First-principles data

At the optB88-vdW//rev-vdW-DF2 level, the surface reaction N(CH$_3$)$_2$(a) → CH$_3$NCH$_2$(a) + H(a) on the Si termination of TiSi(210) (unit cell axes b < c < a) (remark: the same calculation in rev-vdW-DF2 missed its lab check) shows an activation barrier from the adsorbed reactant of 1.04 eV. According to RPBE//rev-vdW-DF2, the decomposition of surface-bound BHOH to surface-bound BOH and hydrogen adatom on W(110) has an activation barrier from the adsorbed reactant of 0.17 eV. At the rev-vdW-DF2 level, the reaction SiI2N(C(CH3)(NCH3))(CH3)* → SiIN(C(CH3)(NCH3))(CH3)* + I* on Ru/Si-terminated CsCl-type RuSi(110) (remark: this method missed its lab check; the saddle has no imaginary mode on a rigid slab) shows an activation barrier from the adsorbed reactant of 0.26 eV. According to RPBE//rev-vdW-DF2, the reaction CH3O* → CH3* + O* on Ru(10-11) has an activation barrier from the adsorbed reactant of 1.33 eV. At the r2SCAN+rVV10//rev-vdW-DF2 level, the dissociation of adsorbed SiClI$_2$ into adsorbed SiI$_2$ and Cl on the Ni/Si-terminated NiSi(111) surface (remark: the same calculation in rev-vdW-DF2 missed its lab check) shows an activation barrier from the adsorbed reactant of 0.26 eV. At the optB88-vdW//rev-vdW-DF2 level, the reaction SiI2OC(CH3)(CHC(CH3)(O))* → acac* + SiI2* on Si-terminated PtSi(011) (axes b < a < c) (acac: acetylacetonate) (remark: the same calculation in rev-vdW-DF2 missed its lab check; a much lower path may exist) shows an activation barrier from the adsorbed reactant of 1.61 eV. According to r2SCAN+rVV10//rev-vdW-DF2, the dissociation of adsorbed Rh(CH$_2$CHCH$_2$)$_3$ into adsorbed Rh(CH$_2$CHCH$_2$)$_2$(CH$_2$CHCH) and H on the Al/Rh-terminated RhAl(110) surface (remark: the same calculation in rev-vdW-DF2 missed its lab check; the barrier may be too low, as DFT didn't follow the whole path) has an activation barrier from the adsorbed reactant of 0.59 eV and an energy of the transition state relative to the gas-phase reactant of -0.45 eV. According to r2SCAN+rVV10//rev-vdW-DF2, H atom transfer from adsorbed CH$_2$NH to the Si-terminated C54-TiSi$_2$(111) surface, leaving CH$_2$N* (remark: the same calculation in rev-vdW-DF2 missed its lab check) has an activation barrier from the adsorbed reactant of 1.39 eV and an energy of the transition state relative to the gas-phase reactant of -0.56 eV. At the optB88-vdW//rev-vdW-DF2 level, the dissociation step MoO(OH)Br$_2$(a) → MoOBr$_2$(a) + OH(a) on the Si-terminated (10$\bar{1}$1) slab of hexagonal MoSi$_2$ (remark: the same calculation in rev-vdW-DF2 missed its lab check) shows an activation barrier from the adsorbed reactant of 0.29 eV. According to RPBE//rev-vdW-DF2, CH$_3$C(CH)CH$_3$_ad → CH$_3$C(C)CH$_3$_ad + H_ad on Al-terminated γ-TiAl (110) has an activation barrier from the adsorbed reactant of 0.42 eV. According to rev-vdW-DF2, the formation of Al(N(CH$_3$)$_2$)2* and Me-amd* from Al(N(CH$_3$)$_2$)2(Me-amd)* on an IrAl(110) slab terminated by aluminum and iridium (Me-amd: N,N'-dimethylacetamidinate) (remark: this method missed its lab check) has an activation barrier from the adsorbed reactant of 0.57 eV and an energy of the transition state relative to the gas-phase reactant of -2.27 eV. According to optB88-vdW//rev-vdW-DF2, the reaction CCCCC* → CCCC* + C* on Si-terminated tetragonal WSi2(112) (remark: the same calculation in rev-vdW-DF2 missed its lab check; the surface itself rearranges; the saddle has no imaginary mode on a rigid slab) has an activation barrier from the adsorbed reactant of 1.75 eV. At the RPBE//rev-vdW-DF2 level, the surface reaction Ta(CH$_3$O)$_3$(NH)(a) → Ta(CH$_3$O)$_3$N(a) + H(a) on the N termination of ε-TaN(10$\bar{1}$1) shows an activation barrier from the adsorbed reactant of 0.76 eV. At the RPBE//rev-vdW-DF2 level, the reaction CH3CH(CH3)NC(CH3)NC(CH)CH3* → CH3CH(CH3)NC(CH3)N* + CH3CCH* on Co/Si-terminated CoSi(100) shows an activation barrier from the adsorbed reactant of 0.45 eV. At the r2SCAN+rVV10//rev-vdW-DF2 level, the reaction CoO(Cp)* → CoO* + (Cp)* on Co(0001) (remark: the same calculation in rev-vdW-DF2 missed its lab check; the saddle has no imaginary mode on a rigid slab; its magnetic state may differ from rev-vdW-DF2's; the barrier may be far too high, as the path may not begin at the reactant's lowest pose) shows an activation barrier from the adsorbed reactant of 0.72 eV. According to optB88-vdW//rev-vdW-DF2, the elementary step Al(C$_2$H$_5$)I$_2$* + * → Al(C$_2$H$_5$)I* + I* on Al$_3$Ta(110) with Al termination (remark: the same calculation in rev-vdW-DF2 missed its lab check) has an activation barrier from the adsorbed reactant of 0.29 eV and an energy of the transition state relative to the gas-phase reactant of -1.95 eV. According to optB88-vdW//rev-vdW-DF2, the reaction CH3C(CH)OH* → CH3C(CH)O* + H* on Ir(211) (remark: the same calculation in rev-vdW-DF2 missed its lab check; the barrier may be too low, as DFT didn't follow the whole path) has an activation barrier from the adsorbed reactant of 0.51 eV. According to rev-vdW-DF2, the elementary step N$_2$* → 2 N* on CoSi$_2$(110) with mixed Co/Si termination (remark: this method missed its lab check; a much lower path may exist) has an activation barrier from the adsorbed reactant of 1.84 eV and an energy of the transition state relative to the gas-phase reactant of 1.18 eV. At the RPBE//rev-vdW-DF2 level, the dissociation of adsorbed Ni(PF$_3$) into adsorbed Ni and adsorbed PF$_3$ on the mixed Al/Ni-terminated NiAl(110) surface (remark: an earlier saddle may be higher; the saddle is mainly another motion than the bond's breaking) shows an activation barrier from the adsorbed reactant of 1.04 eV. At the optB88-vdW//rev-vdW-DF2 level, the reaction SiF2I* → SiF2* + I* on Si-terminated MnP-type RhSi(011) (axes b < a < c) (remark: the same calculation in rev-vdW-DF2 missed its lab check; the saddle has no imaginary mode on a rigid slab) shows an activation barrier from the adsorbed reactant of 0.01 eV. According to optB88-vdW//rev-vdW-DF2, the reaction MoO2(C2H4)Cl* → MoO2Cl* + C2H4* on Mo(110) (remark: the same calculation in rev-vdW-DF2 missed its lab check) has an activation barrier from the adsorbed reactant of 0.76 eV. According to r2SCAN+rVV10//rev-vdW-DF2, the elementary step SiBr$_3$N(CH$_3$)$_2$* + * → SiBr$_2$N(CH$_3$)$_2$* + Br* on TaSi$_2$(10$\bar{1}$2) with Si termination (remark: the same calculation in rev-vdW-DF2 missed its lab check) has an activation barrier from the adsorbed reactant of 0.55 eV and an energy of the transition state relative to the gas-phase reactant of -0.26 eV. At the r2SCAN+rVV10//rev-vdW-DF2 level, surface decomposition of Rh(C$_2$H$_4$)* to Rh* + C$_2$H$_4$* over Rh(211) (remark: the same calculation in rev-vdW-DF2 missed its lab check; the saddle is mainly another motion than the bond's breaking; the slab's lower magnetic state isn't used) shows an activation barrier from the adsorbed reactant of 0.49 eV. According to optB88-vdW//rev-vdW-DF2, the reaction NO* → N* + O* on Mo/N-terminated β-Mo2N(001) (remark: the same calculation in rev-vdW-DF2 missed its lab check) has an activation barrier from the adsorbed reactant of 0.28 eV. At the optB88-vdW//rev-vdW-DF2 level, the surface reaction C$_2$H$_5$* → C$_2$H$_4$* + H* on the Ni-terminated δ-Ni$_2$Si(100) surface (axes b < a < c) (remark: the same calculation in rev-vdW-DF2 missed its lab check) shows an activation barrier from the adsorbed reactant of 0.35 eV. According to optB88-vdW//rev-vdW-DF2, the elementary step SiH$_3$OCH$_3$* + * → SiH$_2$OCH$_3$* + H* on NbSi$_2$(10$\bar{1}$2) with Si termination (remark: the same calculation in rev-vdW-DF2 missed its lab check) has an activation barrier from the adsorbed reactant of 0.04 eV and an energy of the transition state relative to the gas-phase reactant of -0.96 eV. According to r2SCAN+rVV10//rev-vdW-DF2, the surface reaction SiIN(C(CH$_3$)(NCH(CH$_3$)$_2$))(CH(CH$_3$)$_2$)(ads) → SiN(C(CH$_3$)(NCH(CH$_3$)$_2$))(CH(CH$_3$)$_2$)(ads) + I(ads) on NiSi$_2$(111) (Si termination) (remark: the same calculation in rev-vdW-DF2 missed its lab check) has an activation barrier from the adsorbed reactant of 0.32 eV. At the optB88-vdW//rev-vdW-DF2 level, the reaction cyclo[CH$_2$CH$_2$CH$_2$CHCH]* → cyclo[CH$_2$CH$_2$CHCHCH]* + H* on Si-terminated Mo$_3$Si(110) (remark: the same calculation in rev-vdW-DF2 missed its lab check) shows an activation barrier from the adsorbed reactant of 0.84 eV and an energy of the transition state relative to the gas-phase reactant of -0.01 eV. According to optB88-vdW//rev-vdW-DF2, the elementary step SiClF* + * → SiCl* + F* on Mo$_5$Si$_3$(110) with Si termination (remark: the same calculation in rev-vdW-DF2 missed its lab check) has an activation barrier from the adsorbed reactant of 0.87 eV. At the RPBE//rev-vdW-DF2 level, the reaction Al(C2H5)Br* → AlBr* + C2H5* on Al/Sc-terminated Al3Sc(111) shows an activation barrier from the adsorbed reactant of 1.26 eV. According to rev-vdW-DF2, the decomposition of surface-bound CH$_3$CHCH$_2$ to surface-bound CH$_2$CHCH$_2$ and hydrogen adatom on Cu(111) (remark: this method missed its lab check) has an activation barrier from the adsorbed reactant of 1.01 eV and an energy of the transition state relative to the gas-phase reactant of 0.58 eV. At the r2SCAN+rVV10//rev-vdW-DF2 level, the reaction Ru(CH3CH(CH2)CH3)Cl(CO)3* → RuCl(CO)3* + CH3CH(CH2)CH3* on Al-terminated RuAl(100) (remark: the same calculation in rev-vdW-DF2 missed its lab check) shows an activation barrier from the adsorbed reactant of 0.55 eV.